First-principles data

When dissociative electron attachment to gas-phase CBrI3 yielding I⁻ and CBrI2 is calculated with CCSD(T)//ωB97X-D3(BJ) (remark: not checked against measurements), the thermochemical threshold energy at 0 K is -1.35 eV. We ran B2GP-PLYP-D3(BJ)//ωB97X-D3(BJ) on the gas-phase dissociative ionization e⁻ + BHMeCl → BHCl⁺ + CH3 + 2 e⁻ (remark: not checked against measurements) and found that its thermochemical threshold energy at 0 K is 11.95 eV. We ran B2GP-PLYP-D3(BJ)//ωB97X-D3(BJ) on the gas-phase dissociative electron attachment e⁻ + TaCl4(NSi2H6) → TaCl4⁻ + NSi2H6 (remark: not checked against measurements; a ground state's spin is unsure) and found that its thermochemical threshold energy at 0 K is 2.49 eV. We ran PBE0-D3(BJ)//ωB97X-D3(BJ) on the gas-phase dissociative electron attachment e⁻ + InMe2(SiMe3) → InMe(SiMe3) + CH3⁻ (remark: not checked against measurements) and found that its thermochemical threshold energy at 0 K is 2.62 eV. When the gas-phase dissociative ionization e⁻ + RuMeF → RuMe⁺ + F + 2 e⁻ is calculated with ωB97M-V//ωB97X-D3(BJ) (remark: not checked against measurements; a ground state's spin is unsure), the thermochemical threshold energy at 0 K is 12.05 eV. We ran PBE0-D3(BJ)//ωB97X-D3(BJ) on the gas-phase dissociative electron attachment e⁻ + BMe2F → BMe2⁻ + F (remark: not checked against measurements) and found that its thermochemical threshold energy at 0 K is 7.22 eV. When the reaction TeS2(g) + e⁻ → TeS⁺(g) + S⁻(g) + e⁻ is calculated with B2GP-PLYP-D3(BJ)//ωB97X-D3(BJ) (remark: not checked against measurements), the thermochemical threshold energy at 0 K is 9.13 eV. When the gas-phase dissociative ionization e⁻ + Hf(NMe2)2(OH)2 → Hf(NMe2)2(OH) + OH⁺ + 2 e⁻ is calculated with ωB97M-V//ωB97X-D3(BJ) (remark: not checked against measurements), the thermochemical threshold energy at 0 K is 18.74 eV.